Calculated properties

According to RPBE, distorted cubic TaN(100), bare, with adsorbed CF (intact molecule, surface coverage 0.65 nm^-2) (remark: distant slab atoms move, so it may depend on the cell's size; the thin slab distorts; the surface is metastable, as it has a lower form; at best metastable, as a reacted form is lower in r2SCAN+rVV10) has a shortest bond from adsorbate C to surface Ta of 2.19 Å.